DFT results

Q: What does r²SCAN+rVV10 give for Hf7N8 in P-1, triclinic?
A: The net magnetic moment μ is 0.00 μB per atom.

Q: What does r2SCAN give for AlSbO4 (aluminum antimonate) in C2/m, monoclinic?
A: The EST (hole) is 1.078 eV and the self-trapped hole level depth is 2.46 eV.

Task: estimate the r2SCAN result for a neutral missing iron atom in L12 GaFe3 in Pm-3m, cubic.
Answer: change in net magnetic moment per vacancy -1.62 Bohr magnetons

Task: estimate the r2SCAN result for Pr3Ni4Ga2 in C2/m (remark: 4f moments left out).
Answer: net magnetic moment μ 0.00 μB per atom

Q: What does r²SCAN+rVV10 give for ordered Mg0.25Cd0.75Se in P-43m, cubic?
A: The atomic volume is 27.8 Å³ per atom.

Q: What does HSE06 give for ZrBi2O5 in Pnma, orthorhombic?
A: The net magnetic moment μ is 0.00 μB per atom.

Q: What does r²SCAN+rVV10 give for InGe6Se8 in R-3, rhombohedral?
A: The formation energy from the elements is -0.22 eV atom⁻¹.

Task: estimate the r²SCANh result for Ta8Cu23NaSe32 in P-42m, tetragonal.
Answer: theoretical bandgap 2.42 eV

Q: What does r2SCAN give for Th31Hf in Pm-3m?
A: The ρ_calc is 12.00 g/cm3, the decomposition energy (negative if stable) is 20 meV atom⁻¹, the E_coh is 5.92 eV atom⁻¹ and the DOS at EF is 1.18 per eV per atom.

Task: estimate the r2SCAN result for NiLuP in P63/mmc, hexagonal.
Answer: ρ_calc 9.19 g/cm3, decomposition energy (negative if stable) -70 meV atom⁻¹, E_coh 5.40 eV atom⁻¹ and DOS at EF 0.39 per eV per atom

Task: estimate the r2SCAN result for the (31-2) face of Nb3Ta2C4 in C2/m, monoclinic (remark: on (31−2), with the saddle 0.20 eV below the gas).
Answer: r²SCAN barrier height Eb for dissociative chemisorption of gaseous H2O 0.00 eV

Q: What does r2SCAN give for HgMgSeS in R3m, rhombohedral?
A: The shear modulus is 16 GPa and the modulus of elasticity in tension is 44 GPa.

Task: estimate the G0W0 with spin-orbit coupling result for RuTeSe in P213, cubic.
Answer: theoretical bandgap 0.51 eV

Q: What does r²SCANh give for Cd2HgMgTe4 in I-42m, tetragonal?
A: The theoretical bandgap is 1.67 eV.

Task: estimate the the study of a defect (r²SCAN, against HSE06's band edges) result for a substitutional iron impurity at the germanium site in Be2GeSiN4 in I-4, tetragonal.
Answer: defect formation energy (DFE) with EF at the center of the band gap, under defect-favoring growth conditions 2.10 eV

Task: estimate the r2SCAN result for SnTi3O8 in P2, monoclinic.
Answer: elongation ratio of the Wulff shape 1.08, flatness of the crystal's equilibrium form 1.01 and Wulff shape sphericity Ψ 0.936

Task: estimate the HSE06 result for MoBi6O12 in R-3, rhombohedral.
Answer: theoretical bandgap 2.88 eV

Q: What does r²SCAN+rVV10 give for B2Te3 in Imm2, orthorhombic?
A: The formation energy from the elements is 0.30 eV atom⁻¹.

Q: What does r2SCAN give for CrNi2Se4 in C2/m, monoclinic?
A: The atomic volume is 18.0 Å³ per atom.

Task: estimate the r2SCAN result for Mg3Mo2O9 in P21/m.
Answer: atomic volume 14.8 Å³ per atom

Q: What does r2SCAN give for the (10-10) face of SnAgLa3S7 in P63, hexagonal (remark: on (10−10), next to La and S)?
A: The r2SCAN activation energy for dissociation of adsorbed H2 is 1.22 eV, the r²SCAN barrier height Eb for dissociative chemisorption of gaseous H2 is 1.074 eV and the H2 dissociation TS energy (r2SCAN) is 1.07 eV.

Q: What does r2SCAN give for the (100) face of Sn2ZnMgAs4 in I-4, tetragonal?
A: The γ_surf is 0.83 J/m^2.

Task: estimate the r2SCAN result for a neutral Cu vacancy in CuHg2GaS4 in Pmn21 (Cu-rich).
Answer: formation energy 0.80 eV

Task: estimate the r2SCAN result for SnMg7Sb8F40 in P1, triclinic.
Answer: ρ_calc 4.24 g/cm3, decomposition energy (negative if stable) 50 meV atom⁻¹ and E_coh 4.20 eV atom⁻¹

Task: estimate the HSE06 result for SrB2O4 (strontium metaborate) in Pbcn, orthorhombic.
Answer: theoretical bandgap 6.73 eV

Task: estimate the r2SCAN result for the (10-10) face of CrSi2-type tantalum digermanide.
Answer: γ_surf 1.63 J/m^2

Task: estimate the r²SCAN+rVV10 result for Sb4As2Se3 in C2/m, monoclinic.
Answer: formation energy from the elements -0.09 eV atom⁻¹

Q: What does r2SCAN give for ScInB2O6 in R-3, rhombohedral (gap: HSE06, wavelength: 589, thickness: 500)?
A: The theoretical Kane energy EP of the lowest direct interband transition is 1.96 eV.

Q: What does r2SCAN give for the (010) face of InRh2Te in P21/c, monoclinic?
A: The vacuum work function is 4.42 eV.

Q: What does r2SCAN give for the (11-20) face of Al5Co2 in P63/mmc, hexagonal (non-spin-polarized)?
A: The γ_surf is 1.71 J/m^2.

Task: estimate the r2SCAN result for NaInSi2O6 in C2/c.
Answer: ρ_calc 4.13 g/cm3, decomposition energy (negative if stable) -23 meV atom⁻¹ and E_coh 5.62 eV atom⁻¹
Experimentally, it has a density of 4.13 g/cm³ (pyroxene, calculated from X-ray cell).

Q: What does r²SCAN+rVV10 give for CdCu2SiTe2Se2 in C2, monoclinic?
A: The formation energy from the elements is -0.32 eV atom⁻¹.